vdW-DF-cx predicts that B2 VRu (No. 221) has an E_form of -0.24 eV/atom. r2SCAN-L predicts that PtIn4 (No. 221) has an E_form of -0.14 eV/atom. DFT-HSE06 gives Zr2AuC (P63/mmc) an E_form of -0.75 eV/atom. DFT-HSE06 gives Sr2BiSbO6 (No. 148) an E_form of -2.03 eV/atom. DFT-r2SCAN gives Sc3Co6ZnIn2 (C2/m) an E_form of -0.09 eV/atom. PET-OMAD-S (machine-learned potential) gives K3Na3Sb2AsH3 (No. 146) an E_form of -0.30 eV/atom. DFT-r2SCAN gives ZrGe (Fm-3m) an E_form of -0.86 eV/atom. DFT (LDA) gives SrAl2Te2Se2 (No. 30) (remark: doubtful: it includes the strain energy of another functional's geometry) an E_form of -1.01 eV/atom.